DFT results

DFT-r2SCAN gives NaLi4Ag3F12 (space group Im-3) a net magnetic moment of 0.10 μB per atom.

r2SCAN+U+rVV10 gives RbV4Cl11 (space group Pmma) a nearest neighbours (V–Cl) of 2.40 Å and a nearest neighbours (Rb–Cl) of 3.53 Å.

DFT-r2SCAN gives Ag2InSn (space group Amm2, #38) an elastic constant (C11) of 81.9 GPa, an elastic constant (C12) of 57.8 GPa, an elastic constant (C13) of 60.9 GPa, an elastic constant (C22) of 65.7 GPa, an elastic constant (C23) of 57.9 GPa and an elastic constant (C33) of 113 GPa.

r2SCAN+rVV10 predicts that Li2BaPtCl8 (space group P-1, #2) has an electron density of states mass of 3.1 m_e, an effective density of conduction states at 300 K of 1.3e+20 per cm³, a distance to the next conduction band of 0.51 eV, a hole mass of 3.3 m_e, a hole density of states mass of 3.5 m_e and an effective density of valence states at 300 K of 1.7e+20 per cm³.

DFT-r2SCAN predicts that CaLa2GaO (space group P4/mmm) has a width of hyperbolic range of 0.00 eV and a mean interband ε2 from 800 to 2500 nm of 26.

DFT-r2SCAN gives Ca3Cu6Al2 (space group Im-3m, #229) a states at the Fermi level per eV per atom of its element (Ca 3d) of 0.57, a states at the Fermi level per eV per atom of its element (Cu 3d) of 0.13 and a states at the Fermi level per eV per atom of its element (Al 3p) of 1.08.

r2SCAN+rVV10 predicts that NaAuI6 (space group P-1, #2) has an electron mass (at 30° from [111]) of 1.1 m_e, an electron mass (at 21° from [10−1]) of 2.8 m_e and an electron mass (at 11° from [1−11]) of 5.6 m_e.

DFT-r2SCAN predicts that YCu3Si2 (space group C2/m, #12) has a colour CIELAB (L*) of 72, a colour CIELAB (a*) of 1, a colour CIELAB (b*) of 1 and a colour CIELAB (C*) of 2.

DFT-HSE06 predicts that Ga2GeBr6Cl2 (space group P-3, #147) has a calculated band gap of 3.63 eV.

DFT-r2SCAN predicts that EuMn2P2 (space group P-3m1, #164) has a mean interband ε2 from 800 to 2500 nm of 6.8.

DFT-r2SCAN gives Fr2Pb2Ge2O7 (space group P-3m1, #164) a distance to the next valence band of 0.00 eV.

DFT-HSE06 predicts that C8H12CuN2O8S2 (space group P21/c) has a calculated band gap of 4.23 eV.

r2SCAN+rVV10 predicts that La4CSb2 (space group I4/mmm, #139) has a states at Fermi level with spin-orbit coupling of 0.81 per eV per atom.

r2SCAN+rVV10 predicts that InSbS (space group Cm) has an electrons per atom (filled shells, In 5s) of 1.1, a band centre from the valence band top (filled shells, In 5s) of -5.79 eV, an electrons per atom (filled shells, In 5p) of 1.6, an electrons per atom (filled shells, Sb 5s) of 1.7, a band centre from the valence band top (filled shells, Sb 5s) of -8.84 eV and an electrons per atom (filled shells, Sb 5p) of 3.2.

DFT-r2SCAN predicts that Sc4RuCu3 (space group P4/mmm, #123) has a formation energy of -0.38 eV per atom.

r2SCAN+rVV10 gives Bi (space group C2/m, #12) a shear modulus of 11.1 GPa, a Young's modulus of 30.4 GPa, a Poisson ratio of 0.37, a density of 10.5 g/cm³, a hydrostatic bulk modulus of 35.3 GPa and a universal anisotropy index of 7.5. When Bi (R-3m) is measured, the bulk modulus is 31.5 GPa (300 K). When Bi (rhomboedrisch, R-3m) is measured, the Young's modulus is 33 GPa. When Bi (rhombohedral, R-3m) is measured, the shear modulus is 12.411 GPa and the density is 9.78 g/cm³ (293 K). When Bi (α-As type, R-3m) is measured, the Poisson's ratio is 0.33.